Calculated properties

- LaSc2Ga2 (I4/mmm), neutral Sc vacancy (V_Sc), 25-atom host supercell, chemical potentials taken from the elemental phases: r2SCAN E_f 1.95 eV
- HfCoPtIn (R3m), neutral In vacancy, 32-atom cell, from the pure elements: PBEsol E_f 2.85 eV
- BeLa3CrS7 (P63), neutral S vacancy (V_S) (site 2 of 3), 24-atom host supercell, chemical potentials taken from the elemental phases: HSE06 (remark: not the ground state) E_f 2.59 eV
- Cd4SSeTe2 (P-4m2), neutral H interstitial defect (H_i), 32-atom host supercell, chemical potentials taken from the elemental phases: PBEsol E_f 1.31 eV
- MgCo (Fd-3m), neutral Co interstitial, 24-atom cell, Mg-rich: r2SCAN E_f 1.83 eV
- Rh7In (Fm-3m), neutral Rh vacancy (V_Rh) (next to 12 Rh), In-rich limit, 32-atom supercell: MACE-MPA-0 (machine-learned potential) E_f 2.39 eV
- B6P2AsSb3 (P3m1), neutral B-on-Sb antisite defect (B_Sb) (site 2 of 3), 48-atom host supercell, chemical potentials taken from the elemental phases: optB86b-vdW (remark: doubtful: it includes the strain energy of another functional's geometry) E_f 0.88 eV
- Ca2Co4Ge3P (P4mm), neutral Ge-on-P antisite defect (Ge_P), 40-atom host supercell, chemical potentials taken from the elemental phases: GAM (remark: doubtful: it includes the strain energy of another functional's geometry) E_f 1.15 eV